Calculated properties

With HSEsol, we obtain for scandium phosphide (Sc7P3) (space group P6_3mc) an electronic DOS in a window of about ±0.4 eV centered on the Fermi energy of 0.608 states/eV per atom.

Calculations on intermetallic V15Fe (space group Cmmm) (pressurized to 16 GPa) with r2SCAN yield an electronic DOS in a window of about ±0.4 eV centered on the Fermi energy of 1.284 states/eV per atom.

Calculations on GaBiTe2 (space group P-1) with PBEsol yield an electronic DOS in a window of about ±0.4 eV centered on the Fermi energy of 0.348 states/eV per atom.

Calculations on ordered Si4Sn0.5Ge2.5C (space group Fmm2) (strained +2.25% in shear between [100] and [010]) with WC yield an electronic DOS in a window of about ±0.4 eV centered on the Fermi energy of 0.138 states/eV per atom.